DFT results

r2SCAN+rVV10 predicts that perovskite-phase SrTiO3 with Ba occupying 4 of the Sr sites and Zr occupying 4 of the Ti sites in 8 formula units (one SQS supercell relaxed to zero stress, P1 symmetry) (remark: not checked against measurements) has an effective number of nearest neighbors around Ba of 11.2, a maximum barium offset with respect to its site in the ideal structure of 0.12 Å, a ⟨Ti–X⟩ bond length of 1.947 Å, a shortest Ti bond length of 1.821 Å, an effective number of nearest neighbors around Ti of 5.2 and a maximum titanium offset with respect to its site in the ideal structure of 0.20 Å.